Computed values

[CCSD(T)//PBE0-D3(BJ)] gas-phase reaction WOCl4(C2H4) → WOCl4 + C2H4 (remark: a ligand is only loosely held): DH_298 (bond dissociation enthalpy) = 24.6 kJ/mol
[r2SCAN-D4//PBE0-D3(BJ)] gas-phase reaction InCl2(acac) → InCl2 + acac, acac: acetylacetonato (remark: not checked against measurements): DH_298 (bond dissociation enthalpy) = 352.0 kJ/mol
[ωB97M-V//PBE0-D3(BJ)] gas-phase reaction MoI2 → MoI + I: DH_298 (bond dissociation enthalpy) = 235.0 kJ/mol, ΔG_rxn at 298 K and 1 bar = 202 kJ/mol, ΔG_rxn at 500 K and 1 bar = 179 kJ/mol, ΔG_rxn at 700 K and 1 bar = 156 kJ/mol
[ωB97M-V//PBE0-D3(BJ)] gas-phase reaction NH2Cl → NH2 + Cl (remark: not checked against measurements): DH_298 (bond dissociation enthalpy) = 258.9 kJ/mol, ΔG_rxn at 298 K and 1 bar = 223 kJ/mol, ΔG_rxn at 500 K and 1 bar = 198 kJ/mol, ΔG_rxn at 700 K and 1 bar = 173 kJ/mol
[r2SCAN-D4//PBE0-D3(BJ)] the gas-phase reaction Bi(NHtBu)3 → Bi(NHtBu)2 + NHtBu (remark: not checked against measurements): DH_298 (bond dissociation enthalpy) = 202.6 kJ/mol
[r2SCAN-D4//PBE0-D3(BJ)] gas-phase reaction Ir(acac)(CO)2 → Ir(acac)(CO) + CO, acac: acetylacetonato (remark: not checked against measurements): DH_298 (bond dissociation enthalpy) = 311.5 kJ/mol
[r2SCAN-D4//PBE0-D3(BJ)] gas-phase reaction TaI2 → TaI + I (remark: a ground state's spin is unsure; spin-orbit coupling is treated only roughly): DH_298 (bond dissociation enthalpy) = 390.4 kJ/mol
[ωB97M(2)//PBE0-D3(BJ)] the gas-phase reaction Ti(NMe2)3(hmds) → Ti(NMe2)3 + hmds, hmds: bis(trimethylsilyl)amido (remark: not checked against measurements): DH_298 (bond dissociation enthalpy) = 427.7 kJ/mol
[r2SCAN-D4//PBE0-D3(BJ)] gas-phase reaction AlH2(nPr) → AlH2 + nPr (remark: not checked against measurements): DH_298 (bond dissociation enthalpy) = 294.3 kJ/mol
[ωB97M(2)//PBE0-D3(BJ)] gas-phase reaction WCl5(py) → WCl5 + pyridine, py: pyridine (remark: this method missed its lab check; spin-orbit coupling is treated only roughly): DH_298 (bond dissociation enthalpy) = 131.1 kJ/mol
[CCSD(T)//PBE0-D3(BJ)] gas-phase reaction Mo(cod)(CO)4 → Mo(CO)4 + cod, cod: 1,5-cyclooctadiene (remark: not checked against measurements): DH_298 (bond dissociation enthalpy) = 241.8 kJ/mol
[CCSD(T)//PBE0-D3(BJ)] gas-phase reaction BMe2(SMe) → BMe2 + SMe (remark: not checked against measurements): DH_298 (bond dissociation enthalpy) = 443.5 kJ/mol
[r2SCAN-D4//PBE0-D3(BJ)] gas-phase reaction Bi(iBu)Cl2 → BiCl2 + iBu (remark: not checked against measurements): DH_298 (bond dissociation enthalpy) = 185.0 kJ/mol
[ωB97M-V//PBE0-D3(BJ)] gas-phase reaction PbCl → Pb + Cl (remark: spin-orbit coupling is treated only roughly): DH_298 (bond dissociation enthalpy) = 309.6 kJ/mol, ΔG_rxn at 298 K and 1 bar = 286 kJ/mol, ΔG_rxn at 500 K and 1 bar = 270 kJ/mol, ΔG_rxn at 700 K and 1 bar = 253 kJ/mol
[ωB97M(2)//PBE0-D3(BJ)] gas-phase reaction SiH3(hfac) → SiH3 + hfac, hfac: hexafluoroacetylacetonato (remark: not checked against measurements): DH_298 (bond dissociation enthalpy) = 408.6 kJ/mol
[ωB97M(2)//PBE0-D3(BJ)] gas-phase reaction WO(NH2)4 → WO(NH2)3 + NH2 (remark: not checked against measurements): DH_298 (bond dissociation enthalpy) = 298.0 kJ/mol
[ωB97M-V//PBE0-D3(BJ) in PySCF] the gas-phase reaction GaH2(SH) → GaH2 + SH (remark: not checked against measurements): DH_298 (bond dissociation enthalpy) = 371.0 kJ/mol
[CCSD(T)//PBE0-D3(BJ)] gas-phase reaction GaMe2(CF3) → GaMe2 + CF3 (remark: not checked against measurements): DH_298 (bond dissociation enthalpy) = 324.1 kJ/mol
[ωB97M(2)//PBE0-D3(BJ)] gas-phase reaction SiF3(NCO) → SiF3 + NCO (remark: not checked against measurements): DH_298 (bond dissociation enthalpy) = 534.4 kJ/mol
[PBE0-D3(BJ)] gas-phase reaction Ba(dmae)2 → Ba(dmae) + dmae, dmae: 2-dimethylaminoethoxo (remark: not checked against measurements): DH_298 (bond dissociation enthalpy) = 401.6 kJ/mol, ΔS_rxn at 298 K and 1 bar = 211 J/(mol K)
[ωB97M(2)//PBE0-D3(BJ)] gas-phase reaction MgCp(NHtBu) → MgCp + NHtBu (remark: not checked against measurements): DH_298 (bond dissociation enthalpy) = 316.6 kJ/mol
[r2SCAN-D4//PBE0-D3(BJ)] the gas-phase reaction Hf(OMe)4(OMe2) → Hf(OMe)4 + Me2O (remark: not checked against measurements): DH_298 (bond dissociation enthalpy) = 46.1 kJ/mol
[PBE0-D3(BJ)] the gas-phase reaction Sn(NEtMe)4 → Sn(NEtMe)3 + NEtMe (remark: not checked against measurements): DH_298 (bond dissociation enthalpy) = 216.0 kJ/mol, ΔS_rxn at 298 K and 1 bar = 209 J/(mol K)
[ωB97M-V//PBE0-D3(BJ)] the gas-phase reaction SnMe3(OEt) → SnMe2(OEt) + Me: DH_298 (bond dissociation enthalpy) = 288.8 kJ/mol, ΔG_rxn at 298 K and 1 bar = 242 kJ/mol, ΔG_rxn at 500 K and 1 bar = 209 kJ/mol, ΔG_rxn at 700 K and 1 bar = 175 kJ/mol
[CCSD(T)//PBE0-D3(BJ)] gas-phase reaction ZnMe(OEt) → ZnMe + OEt (remark: not checked against measurements): DH_298 (bond dissociation enthalpy) = 384.0 kJ/mol
[PBE0-D3(BJ)] gas-phase reaction WMe5 → WMe4 + Me: DH_298 (bond dissociation enthalpy) = 165.0 kJ/mol, ΔS_rxn at 298 K and 1 bar = 150 J/(mol K)
[ωB97M(2)//PBE0-D3(BJ)] the gas-phase reaction ZnEt2(py) → ZnEt2 + pyridine, py: pyridine (remark: not checked against measurements): DH_298 (bond dissociation enthalpy) = 43.6 kJ/mol
[PBE0-D3(BJ)] the gas-phase reaction Ti(NMe2)(OMe)3 → Ti(OMe)3 + NMe2 (remark: not checked against measurements): DH_298 (bond dissociation enthalpy) = 280.1 kJ/mol, ΔS_rxn at 298 K and 1 bar = 216 J/(mol K)
[PBE0-D3(BJ)] the gas-phase reaction ZnMeI → ZnMe + I: DH_298 (bond dissociation enthalpy) = 331.8 kJ/mol, ΔS_rxn at 298 K and 1 bar = 127 J/(mol K)
[CCSD(T)//PBE0-D3(BJ)] gas-phase reaction Ru(dmbd)(CO)3 → Ru(CO)3 + dmbd, dmbd: 2,3-dimethylbutadiene (remark: not checked against measurements): DH_298 (bond dissociation enthalpy) = 289.2 kJ/mol
[r2SCAN-D4//PBE0-D3(BJ)] gas-phase reaction GaCl3(PMe3) → GaCl3 + PMe3 (remark: this method missed its lab check): DH_298 (bond dissociation enthalpy) = 154.2 kJ/mol
[PBE0-D3(BJ)] gas-phase reaction Zn(tfac)2 → Zn(tfac) + tfac, tfac: trifluoroacetylacetonato (remark: not checked against measurements): DH_298 (bond dissociation enthalpy) = 413.6 kJ/mol, ΔS_rxn at 298 K and 1 bar = 216 J/(mol K)